1. orthorhombic Zr2SrBaO6 [Imm2], compare: mixture: RPBE against the same mixture energy in RPBE above the mixture of its competing phases 10 meV per atom
2. 1T-MnLi2O2, compare: mixture: RPBE against the same mixture energy in RPBE above the mixture of its competing phases 125 meV per atom
3. LiPd2Si [Fm-3m], compare: mixture: RPBE against the same mixture energy in RPBE above the mixture of its competing phases -28 meV per atom
4. orthorhombic MgLiFrI4 [I222], compare: mixture: RPBE against the same mixture energy in RPBE above the mixture of its competing phases -36 meV per atom
5. orthorhombic SrAlO4B [P2_12_12_1], compare: mixture: RPBE against the same mixture energy in RPBE above the mixture of its competing phases 6 meV per atom
6. Li2Mg5Ni3O10 [P-1], compare: mixture: RPBE against the same mixture energy in RPBE above the mixture of its competing phases 26 meV per atom
7. orthorhombic Fe3As2P4 [Pnnm], compare: mixture: RPBE against the same mixture energy in RPBE above the mixture of its competing phases 57 meV per atom
8. hexagonal Co3HfB2 [P6/mmm], compare: mixture: RPBE against the same mixture energy in RPBE above the mixture of its competing phases -53 meV per atom
9. monoclinic Zr3Hf2N6 [C2/m], compare: mixture: RPBE against the same mixture energy in RPBE above the mixture of its competing phases 15 meV per atom
10. tetragonal RuSr2N2 [I4/mmm], compare: mixture: RPBE against the same mixture energy in RPBE above the mixture of its competing phases 40 meV per atom
11. monoclinic Mn3Cu2O8 [C2/m], compare: mixture: RPBE against the same mixture energy in RPBE above the mixture of its competing phases -3 meV per atom
12. hexagonal Ta3C2N [P6_3/mmc], compare: mixture: RPBE against the same mixture energy in RPBE above the mixture of its competing phases 20 meV per atom
13. rhombohedral KAsF6 [R-3], compare: mixture: RPBE against the same mixture energy in RPBE above the mixture of its competing phases -190 meV per atom
14. tetragonal cesium perbromate [I4_1/amd], compare: mixture: RPBE against the same mixture energy in RPBE above the mixture of its competing phases 284 meV per atom
15. tetragonal MnBaON [P4/nmm], compare: mixture: RPBE against the same mixture energy in RPBE above the mixture of its competing phases 10 meV per atom
16. triclinic CoTiO5H3 [P1], compare: mixture: RPBE against the same mixture energy in RPBE above the mixture of its competing phases 41 meV per atom
17. orthorhombic Pt2LaSi [Cmcm], compare: mixture: RPBE against the same mixture energy in RPBE above the mixture of its competing phases -34 meV per atom
18. orthorhombic Ir3Zr5Hf [Fmmm], compare: mixture: RPBE against the same mixture energy in RPBE above the mixture of its competing phases 28 meV per atom
19. orthorhombic MoTi2Si6 [C222], compare: mixture: RPBE against the same mixture energy in RPBE above the mixture of its competing phases -1 meV per atom
20. monoclinic IrZr4Si4 [C2/m], compare: mixture: RPBE against the same mixture energy in RPBE above the mixture of its competing phases 2 meV per atom
21. tetragonal NbNTe [P4/nmm], compare: mixture: RPBE against the same mixture energy in RPBE above the mixture of its competing phases 174 meV per atom
22. orthorhombic MnTa4B5 [Cmcm], compare: mixture: RPBE against the same mixture energy in RPBE above the mixture of its competing phases 30 meV per atom
23. orthorhombic Ru2As [Pnma], compare: mixture: RPBE against the same mixture energy in RPBE above the mixture of its competing phases 132 meV per atom
24. NbCoAs [Pnma], compare: mixture: RPBE against the same mixture energy in RPBE above the mixture of its competing phases -44 meV per atom
25. Ba3CeNiO6 [R-3c], compare: mixture: RPBE against the same mixture energy in RPBE above the mixture of its competing phases 77 meV per atom
26. trigonal Bi2PbMg5 [P-3m1], compare: mixture: RPBE against the same mixture energy in RPBE above the mixture of its competing phases 24 meV per atom
27. tetragonal Bi2IrRhTi2 [P-4m2], compare: mixture: RPBE against the same mixture energy in RPBE above the mixture of its competing phases 67 meV per atom
28. orthorhombic TcReB4 [Pmmn], compare: mixture: RPBE against the same mixture energy in RPBE above the mixture of its competing phases -3 meV per atom
29. hexagonal NiWP [P-62m], compare: mixture: RPBE against the same mixture energy in RPBE above the mixture of its competing phases 47 meV per atom
30. rhombohedral Y2CaK2Se5 [R3m], compare: mixture: RPBE against the same mixture energy in RPBE above the mixture of its competing phases 36 meV per atom
31. Pb2HgF6 [P-62c], compare: mixture: RPBE against the same mixture energy in RPBE above the mixture of its competing phases 42 meV per atom
32. Na2LiScO2(N3)2 [C2/m], compare: mixture: RPBE against the same mixture energy in RPBE above the mixture of its competing phases 109 meV per atom